DFT results

Within DFT-PBE, Li2MnCoP2 (P-4m2) (-0.5% biaxial strain in the (001) plane) is found to have a cell volume per atom of 13.4 Å³/atom.
Within DFT-HSE06, CuZn3O4 (C2/m, #12) (biaxially strained by -1.5% in the (001) plane) is found to have a highest spin moment of any atom of 0.732 μB.
Within DFT-PBE, Ga4P2AsSb (R3m) is found to have a mass per unit volume of 4.697 g/cm³, a mean NN distance of 2.439 angstrom, an a of 4.063 angstrom, a c lattice constant of 39.87 angstrom and a ⟨d⟩ from the Ga site to its 4 NNs of 2.492 angstrom.
Within DFT (LDA), GaBNP (P-6m2, #187) is found to have an average electron effective mass of 0.20 m₀.
GaAl2PAs2 (P3m1, #156) was studied in SevenNet-l3i5 (machine-learned potential), where its cell volume per atom equals 22.6 Å³/atom.
Within DFT-r2SCAN, Y2CuS4 (I4/mmm) (remark: doubtful) is found to have a DOS near E_F (about ±0.2 eV) of 0.156 states/eV per atom.
Within DFT-PBE, RuAl2 (I4/mmm, #139) (uniaxially strained by -1% along [100]) is found to have an E_strain of 1.091 meV per atom and a σ_uniaxial (tensile > 0) of -2.388 GPa.
LiZnF3 (Cmcm, #63) (at 8 GPa) was studied in DFT-PBE, where its a equals 2.863 angstrom, its b equals 9.313 angstrom, its c lattice constant equals 7.280 angstrom, its mass per unit volume equals 4.425 g/cm³, its mean NN distance equals 1.998 angstrom and its shortest F–neighbor distance in the first coordination shell equals 1.965 angstrom.
Within DFT-r2SCAN, HfSi5Ge6 (C2, #5) (remark: without LO-TO splitting) is found to have a highest-frequency Γ mode without LO–TO splitting of 395 cm⁻¹.
InGaNSb (R3m) (+2.4% biaxial strain in the (10-10) plane, other dimensions held) was studied in DFT-PBE (remark: doubtful), where its average Fermi velocity equals 4.075 10⁵ m/s and its E_strain equals 10.20 meV per atom.
Within DFT (LDA), In3P2As (P3m1, #156) (biaxially strained by +0.75% in the (0001) plane) is found to have a frequency of the lowest Γ-point optical mode (negative values denote imaginary frequencies) of 42.53 cm⁻¹.
Within DFT-PBE, Pb4Zn2SeTe5 (Pm, #6) ((010) biaxial strain, ε_∥ = -2.4%, ε_⊥ = 0) (remark: doubtful) is found to have a direction-averaged hole mass m_h (harmonic mean) of 0.279 m₀.
Within DFT-HSE06, CsPbCl3 (Amm2) is found to have a calculated bandgap energy of 3.19 eV.
Within DFT-PBEsol, CsRbMnHgF6 (P4/nmm, #129) is found to have a cell volume per atom of 19.4 Å³/atom.
MnPtNi6 (Fm-3m) was studied in PET-OMat-S (machine-learned potential), where its VRH shear modulus G equals 90.80 GPa, its Young's modulus (Voigt–Reuss–Hill average) equals 236.4 GPa, its C11 equals 269.9 GPa, its C12 equals 162.9 GPa, its C44 equals 129.4 GPa and its VRH Poisson's ratio equals 0.302.
Within r²SCAN+D3(BJ), Cd2LiGe (F-43m) (at 4.5 GPa) is found to have a DOS near E_F (about ±0.2 eV) of 0.333 states/eV per atom and an average Fermi velocity of 10.12 10⁵ m/s.